DFT-PBEsol run on RbCrSe2 in I-4m2 finished: V/N = 27.0 Å3/atom
DFT-PBEsol run on BaRhSi2 in R-3m finished: V/N = 21.2 Å3/atom